Computed values

When MgB2C2 (Pnnm) is calculated with r2SCAN, the magnetic moment is 0.00 μB per atom.
We ran r2SCAN on ZnWN₂ (#194) and found that its magnetic moment is 0.00 μB per atom.
When manganese(III) fluoride (#167) is calculated with r2SCAN, the magnetic moment is 1.00 μB per atom.
We ran r2SCAN+rVV10 on CsAl(CN₂)₂ (#62) and found that its magnetic moment is 0.00 μB per atom.
When Sc3SiB5 (Amm2) is calculated with r2SCAN+rVV10, the magnetic moment is 0.00 μB per atom.
When ordered GeSe₀.₈S₀.₂ (#12) is calculated with r2SCAN+rVV10, the magnetic moment is 0.00 μB per atom.
We ran PBEsol on Mo₂GaB (#194) and found that its magnetic moment is 0.00 μB per atom.
We ran r2SCAN on NiZnSi (#129) and found that its magnetic moment is 0.00 μB per atom.
When Cs₄RbTl₃Ni₈Cr₁₂O₄₈ (#146) is calculated with r2SCAN+U (remark: the magnetic order is undecided), the magnetic moment is 0.00 μB per atom.
When TeSeO₄ (#84) is calculated with r2SCAN+D4, the magnetic moment is 0.00 μB per atom.
We ran r2SCAN on Hf₆CCl₁₂ (#148) and found that its magnetic moment is 0.00 μB per atom.
When MgIn2Se2S2 (P2/m) is calculated with r2SCAN+rVV10, the magnetic moment is 0.00 μB per atom.
When Ta₄GeTe (#129) is calculated with r2SCAN+rVV10, the magnetic moment is 0.00 μB per atom.
We ran r2SCAN+U on CuWO4 (P-1) (remark: the magnetic order is undecided) and found that its magnetic moment is 0.17 μB per atom.
When WSiO₅ (#15) is calculated with r2SCANh, the magnetic moment is 0.00 μB per atom.
We ran r2SCAN on LuHfCN (#160) and found that its magnetic moment is 0.00 μB per atom.